An ordered alloy with Pt on 1 of 16 Mo sites in Mo (space group Im-3m) (neutral Mo15Pt cell of symmetry Pm-3m) was studied in r2SCAN, where its average lattice parameter a referred to the host unit cell equals 3.151 Å.
An O atom (bonded to 3 Hf at 1.96 to 2.24 Å; 1.9 Å from the defect's centre; 3.8 Å into the amorphous HfO2 from the interface) at an O vacancy (charge +2; 4.2 Å into the amorphous HfO2 from the interface) in a stack of HfO2 (amorphous) on WSe2 (monolayer) was studied in PBEsol ΔSCF on HSE06+D3(BJ) geometries (remark: atoms' shifts narrowly missed their lab check; one small model of the interface; atoms move off their sites), where its O 1s XPS peak shift toward higher binding energy from the average position inside the amorphous HfO2 before the defect is introduced equals 0.40 eV, its initial-state O 1s CLS vs. the mean line of the defect-free a-HfO2 interior equals 0.41 eV and its final-state contribution to the O 1s core-level shift relative to the mean line inside defect-free amorphous HfO2 equals -0.01 eV.
*IrF6 → *IrF5 + *F on Ir(211) predosed with oxygen to 7.3 atoms nm⁻² (1.09 nm² cell) was studied in harmonic transition-state theory on optB88-vdW//rev-vdW-DF2 (remark: the same calculation in rev-vdW-DF2 missed its lab check on clean surfaces' barriers; the layer rearranges into a higher form than its reference, and a lower one may exist; may be too fast, as any rise to the separated fragments isn't counted), where its log10(k_f/s⁻¹) at 200 °C equals 2.5, its log10(k_f/s⁻¹) at 300 °C equals 4.3 and its log10(k_f/s⁻¹) at 400 °C equals 5.5.
the Si dangling bond backed by N_2O, with added Cl, in the interface region of Si2N2O on a Si(001) substrate (3.4 Å into the amorphous Si2N2O from interface 2) was studied in HISS (remark: one site in one model; shallow levels aren't counted; a lower structure may be missing), where its single stable charge state over the full range of E_F in the Si gap equals 0.00 e.
Within r²SCAN on HSE06 geometries, a Mg dopant on an Al site in alpha-Al2O3 (space group R-3c) (charge +1, spin 1, about C1 symmetry, nucleus: Al with 6 O at 1.83 to 1.99 Å, 6.6 Å from the atom with the most spin) (remark: the isotropic part lacks core polarization) is found to have a ²⁷Al Fermi contact coupling A_iso of -9.78 MHz and a ²⁷Al anisotropic hyperfine constant b (A∥ = a + 2b) of 0.27 MHz.
CdS (space group P63mc) (wurtzite structure, in shear on (0001) along [1-100], other stresses relaxed) was studied in r2SCAN, where its elastic strain energy per atom at a shear strain of 21% equals 47.3 meV per atom, its elastic strain energy per atom at a shear strain of 24.5% equals 62.0 meV per atom, its elastic strain energy per atom at a shear strain of 28% equals 77.3 meV per atom, its elastic strain energy per atom at a shear strain of 31.5% equals 92.4 meV per atom and its elastic strain energy per atom at a shear strain of 35% equals 105.9 meV per atom.
A surface Cu atom (bonded to H and 9 Cu; level with the adsorbate-free surface's top heavy atom; one of 2 alike) beside the adsorbed product of the step AlHMe2 → AlMe2* + H* on bare Cu(111) (coverage 1.14 per nm²) was studied in r²SCAN+rVV10 (remark: the product may have lower forms), where its bonded Cu–H distance equals 1.76 Å, its minimum Cu–Cu bond length equals 2.51 Å and its length of the longest copper–copper bond equals 2.56 Å.
Within ωB97M-V//ωB97X-D3(BJ), gaseous Pd(NH2)(acac)⁺ (cation of: (acetylacetonato)(amido)palladium) is found to have a ground-state multiplicity of 2.